Simulation summary

Crystal  Symmetry  Case  Theory  Remark  Result
dissociative electron ionisation of an isolated Al(NH2)3 molecule into Al(NH2)2⁺, neutral NH2 and 2 outgoing electrons  -  -  CCSD(T)//ωB97X-D3(BJ)  not checked against measurements  reaction threshold energy from thermochemistry at 0 K 11.25 eV
gaseous GeOI  -  name: iodooxogermanium  ωB97M-V//ωB97X-D3(BJ)  spin-contaminated  O 2p weight in the hole orbital created by vertical ionization 53 %; I 5p weight in the hole orbital created by vertical ionization 20 %; Ge 4s weight in the hole orbital created by vertical ionization 16 %; Ge 4p weight in the hole orbital created by vertical ionization 8 %; root-mean-square orbital radius r_rms of the electron removed by vertical ionization 2.0 Å
gas-phase reaction Hhfac → CF3CCC(CF3)O + H2O  -  Hhfac: hexafluoroacetylacetone (enol), hfac: hexafluoroacetylacetonate  r2SCAN-D4//PBE0-D3(BJ)  the same calculation in ωB97M-V missed its lab check on main-group barriers  activation enthalpy at 298 K (one step) 353.8 kJ mol⁻¹
the gas-phase ion-pair formation e⁻ + Si(NHtBu)2 → Si(NHtBu)⁻ + NHtBu⁺ (rearranged) + e⁻  -  -  B2GP-PLYP-D3(BJ)//ωB97X-D3(BJ)  not checked against measurements; a ground state's spin is unsure  reaction threshold energy from thermochemistry at 0 K 8.87 eV
alpha-SnO  P4/nmm  interstitial Ti  r2SCAN+rVV10 with HSE06 band edges  a lower state may be missing; a charge may not be stable; a further charge may be stable; this method missed its lab check  q_max (stable charge states) 2 e
gas-phase reaction SiF(CH3)3 → SiF(CH2)(CH3) + CH4  -  -  rev-vdW-DF2//PBE0-D3(BJ)  the same calculation in ωB97M-V missed its lab check on main-group barriers  activation enthalpy at 298 K (one step) 337.1 kJ mol⁻¹
H-transfer step from adsorbed CH2C(CH)O to the Pt(111) surface, CH2C(CH)O* → CH2C(C)O* + H*  -  -  harmonic transition-state theory on RPBE//rev-vdW-DF2  -  log₁₀ of the forward rate constant kf (s⁻¹) at 200 °C 8.2; log₁₀ of the forward rate constant kf (s⁻¹) at 300 °C 9.1; log₁₀ of the forward rate constant kf (s⁻¹) at 400 °C 9.7; log10 of the site-normalized backward rate constant in s⁻¹ at unit coverages, 300 °C 7.9
one adsorbed Cu atom at a close-packed step edge of Cu(100)  -  -  DFT-PBEsol  the same calculation in r2SCAN+rVV10 missed its lab check on barriers  upper-terrace surface diffusion activation energy, hop mechanism 0.625 eV; diffusion barrier for hopping along the lower step edge 0.389 eV; step-down diffusion barrier via the hopping mechanism, relative to the upper-edge site 0.900 eV; Ehrlich-Schwoebel (ES) barrier, hopping mechanism, as descent saddle minus terrace saddle 0.324 eV; step-down diffusion barrier via atomic exchange, relative to the upper-edge site 0.630 eV; Ehrlich-Schwoebel (ES) barrier, exchange mechanism, as descent saddle minus terrace saddle 0.054 eV
gaseous Ta(OMe)3  -  name: trimethoxotantalum  ωB97X-D3(BJ)  -  ZPVE 3.402 eV
baddeleyite-type HfO2  -  Mo-for-Hf substitution (Mo_{Hf}), charge +1, spin 1/2, about C1 symmetry, nucleus: Hf with 7 O at 2.04 to 2.23 Å, 3.41 Å from the atom with the most spin  hybrid DFT (HSE06)  hardly checked against measurements for such a metal; the isotropic part lacks core polarization  smallest-magnitude principal value of the ¹⁷⁷Hf hyperfine tensor 22.0 MHz; principal component of A(¹⁷⁷Hf) with the second-largest magnitude 22.6 MHz; ¹⁷⁷Hf principal hyperfine coupling constant (largest in magnitude) 25.8 MHz
gaseous GaCl2Br⁻  -  doublet, anion of: bromodichlorogallium  ωB97X-D3(BJ)  -  ZPVE 0.076 eV
rock salt Ga0.75Sc0.25N with B on 2.08% of the cation sites  -  stress-free, one quasi-random Ga35Sc12BN48 cell  r2SCAN+rVV10  this method missed its lab check  total energy difference with respect to the wurtzite phase 464.0 meV per formula unit
polar orthorhombic (Pca21) HfO2 with Ta on 3.12% of the cation sites and N on 1.56% of the anion sites  -  stress-free, one quasi-random Hf31TaO63N cell, uniform polarization reversal with oxygen crossing the cation planes, through Pbcm  HSE06 on r2SCAN+rVV10 geometries  -  computed energy gap (at the transition state) 5.22 eV
Si-doped m-Hf0.5Zr0.5O2 (P21/c), 6.25 cat% Si  -  in-plane cell vectors of the polar phase's (001) plane scaled by -1% biaxial strain, own orientation of lowest energy, one special quasi-random Hf15Zr15Si2O64 cell  HSE06 on r2SCAN+rVV10 geometries  not checked against measurements; the monoclinic phase is strongly distorted  computed energy gap (counting any defect levels) 5.67 eV
N dangling bond (backed by three Ga) near the interface of Al2O3 on GaN(0001)  -  1.1 Å into the GaN from interface 2, the N face, (000-1), of GaN against Al2O3, total charge 0, reaction: among the atoms of N• + H2, a step that breaks N-H and forms N-H  hybrid DFT (HSE06)  one path at one site in one model; a more direct path may be much lower; the dangling bond's spin starts on another atom; not checked against measurements  forward reaction barrier 0.60 eV; reverse reaction barrier 0.60 eV
ZnGaInO4  No. 10  native O interstitial paired with a Hf-for-In substitution (O_{i}–Hf_{In}), Ga and Zn ordered in rows, charge +1, C1 but nearly Cs symmetry, local vibrational mode: the only one, mainly a stretch of O-O  RPBE at r2SCAN's lattice  its lab check passed, but had no case like this  harmonic vibrational wavenumber 945 cm⁻¹
amorphous SiO2 with 4.1 OH per nm²  -  reaction Ru(tmm)(CO)3 → Ru(tmm)(CO)2* + CO (Ru(tmm)(CO)3 = tricarbonyl(trimethylenemethane)ruthenium), 1.45 nm² cell  ωB97M-V//r2SCAN+rVV10  r2SCAN+rVV10 missed its lab check on barriers; one patch of a glass that a learned potential made; the adsorbed and transition states count from slightly different forms of the surface; the saddle may be that of another motion; the slab has a lower form  reaction barrier from the adsorbed state 1.73 eV
TiO2(101) (anatase, clean surface)  -  etch step SF4(g) → F (on 1 Ti) + SF3 (on 1 O) (SF4 breaking its S-F bond), cell area 1.16 nm²  HSE06-D3(BJ)//r2SCAN+rVV10  not checked against measurements  pre-reaction adsorption energy (negative = favorable) -0.96 eV; E_rxn (product minus isolated reactants) -1.01 eV
reaction Mo(C6H6)2* + O* → Mo(C6H6)* + cyclo[CH(O)CHCHCHCHCH]* on Mo(110) precovered with 9.1 O per nm²  -  supercell area of 1.75 nm²  optB88-vdW//rev-vdW-DF2  the same calculation in rev-vdW-DF2 missed its lab check on clean surfaces' barriers; the barrier may be far too high, as the path may not begin at the reactant's lowest pose; a lower path, on which other bonds change too, may exist; the clean surface's value is doubtful; DFT didn't follow the whole path; the clean surface's cell may differ in width; it binds differently on the clean surface  ETS(covered) − ETS(clean), both relative to the gas phase 1.01 eV
inward diffusion of H at the Ir(111) surface  -  1.7 H atoms/nm², from its most stable site on the surface to that up to 2.15 Å deep  rev-vdW-DF2  -  Ea (overall, without ZPE) 1.69 eV; change in the energy barrier on including zero-point energy -0.01 eV; preexponential factor A at 300 °C 5.2e+12 s⁻¹
Al-doped anatase TiO2 with 4 Al substituting for Ti and 2 oxygen vacancies per 12 formula units  -  lowest-energy arrangement identified, zero stress, space group C2/c, ideal anatase cell setting with a ≤ b  r2SCAN+rVV10  not checked against measurements  a 3.484 Å; b-axis length 3.831 Å; unit-cell edge length c 9.928 Å; V/Z 32.88 Å³; largest departure of a unit-cell angle from 90° 7.0 deg
pristine Ge(100) with tilted dimers in a p(2×2) arrangement  -  SiH2Cl2 adsorbed, surface cell area 1.28 nm²  transition-state theory on HSE06-D3(BJ)//r2SCAN+rVV10  not checked against measurements  Arrhenius activation energy of molecular desorption at 250 °C 0.56 eV; 150 °C rate constant for desorption as the intact molecule, as log10(k/s⁻¹) 9.2; 250 °C rate constant for desorption as the intact molecule, as log10(k/s⁻¹) 10.6; 350 °C rate constant for desorption as the intact molecule, as log10(k/s⁻¹) 11.4; 450 °C rate constant for desorption as the intact molecule, as log10(k/s⁻¹) 12.0
gas-phase reaction SiMe(OMe)3 + H2O → Si(OH)(OMe)3 + CH4  -  -  CCSD(T)//PBE0-D3(BJ)  -  enthalpy of reaction at 298 K -113.5 kJ mol⁻¹
amorphous indium gallium oxide with an atomic In:Ga ratio of 3:1  -  In atom (bonded to 5 O at 2.05 to 2.20 Å), pristine structure from quench run 3  LAK on r2SCAN geometries  such values missed their lab check, which had only other elements; a learned potential made the glass  indium-115 quadrupolar coupling C_Q -254 MHz